DFT results

zirconium disilicide (ZrSi2) in No. 63, C49-type, c < a < b, shear on the (010) plane in the [100] direction, all other stresses relaxed
functional: r2SCAN
change in volume when sheared to 1.4% strain: 0.0 %
change in volume when sheared to 3.5% strain: 0.1 %
change in volume when sheared to 7% strain: 0.6 %
change in volume when sheared to 10.5% strain: 1.3 %
change in volume when sheared to 14% strain: 2.3 %
change in volume when sheared to 17.5% strain: 3.4 %

indium monophosphide (InP) in No. 216, ordered alloy formed by replacing 1 out of every 8 P atoms with As, F-43m In8P7As cell, zero net charge, [111] tensile loading, transverse and shear stresses relaxed
functional: r2SCAN
volume strain εV in tension at ε = 15%: 10.5 %
volume strain εV in tension at ε = 16.4%: 11.8 %
volume strain εV in tension at ε = 17.5%: 12.9 %
volume strain εV in tension at ε = 18.8%: 14.3 %
volume strain εV in tension at ε = 20%: 15.8 %

platinum monosilicide (PtSi) in No. 62, MnP-type, b < a < c, (010)[100] shear, all other stress components relaxed
functional: r2SCAN
remark: in r2SCAN the structure is unstable, or nearly so, even before it's strained
change in volume when sheared to 1.4% strain: 0.0 %
change in volume when sheared to 3.5% strain: 0.1 %
change in volume when sheared to 7% strain: 0.4 %
change in volume when sheared to 10.5% strain: 0.9 %
change in volume when sheared to 14% strain: 1.5 %
change in volume when sheared to 17.5% strain: 2.1 %

AuSn in No. 194, NiAs structure, sheared on the (10-10) plane in the [-12-10] direction, all other stresses zero
functional: r2SCAN
change in volume when sheared to 21% strain: -0.4 %
change in volume when sheared to 24.5% strain: -0.4 %
change in volume when sheared to 28% strain: -0.4 %

dititanium nitride (Ti2N) in No. 136, anti-rutile-type structure, in shear on (010) along [001], other stresses relaxed
functional: r2SCAN
change in volume when sheared to 1.4% strain: 0.0 %
change in volume when sheared to 3.5% strain: 0.1 %
change in volume when sheared to 7% strain: 0.2 %
change in volume when sheared to 10.5% strain: 0.5 %
change in volume when sheared to 14% strain: 0.7 %
change in volume when sheared to 17.5% strain: 0.8 %

nickel monoaluminide (NiAl) in No. 221, sheared along [1-10] on (110), cell otherwise free to relax
functional: r2SCAN
change in volume when sheared to 1.4% strain: 0.0 %
change in volume when sheared to 3.5% strain: 0.0 %
change in volume when sheared to 7% strain: 0.2 %
change in volume when sheared to 10.5% strain: 0.3 %
change in volume when sheared to 14% strain: 0.4 %
change in volume when sheared to 17.5% strain: 0.6 %

elemental rhodium (Rh) in No. 225, [211] tensile deformation with full transverse and shear relaxation
functional: r2SCAN
remark: run without spin, though a magnetic state lies lower at the highest stress
volume strain εV in tension at ε = 1%: 0.5 %
volume strain εV in tension at ε = 2.5%: 1.3 %
volume strain εV in tension at ε = 5%: 2.7 %
volume strain εV in tension at ε = 7.5%: 4.0 %

wolfram (W) in No. 229, ordered alloy formed by replacing 1 out of every 16 W atoms with Be, charge-neutral W15Be cell with Pm-3m symmetry, uniaxial tensile loading along [100], all other stress components relaxed to zero
functional: r2SCAN
volume strain εV in tension at ε = 15%: 4.3 %
volume strain εV in tension at ε = 17.5%: 4.3 %